First-principles data

clean TiN(100) surface, reaction MoCl5 → MoCl4* + Cl* at a full inhibitor layer of iodoethane (bound by EtI → C2H5* + I*; 1.7 per nm²), less one molecule per cell,, in-plane cell area 1.78 nm² by r²SCAN+rVV10 (remark: an unconfirmed saddle; its electronic state is in doubt; the inhibitors move aside, over an unknown barrier) => reacting Mo-Cl distance at the transition state 3.35 Å, reacting Cl-Ti distance at the transition state 2.47 Å
pristine Ru(101̄0), reaction MoCl5 → MoCl4* + Cl* at a full inhibitor layer of aniline (bound by aniline → C6H6N* + ½ H2; 3.3 per nm²), in-plane cell area 0.92 nm² by r²SCAN+rVV10 (remark: its electronic state is in doubt; r2SCAN+rVV10's magnetism here may be an artefact; the inhibitors move aside, over an unknown barrier) => reacting Mo-Cl distance at the transition state 2.97 Å, reacting Mo-Ru distance at the transition state 3.91 Å, reacting Cl-Ru distance at the transition state 2.68 Å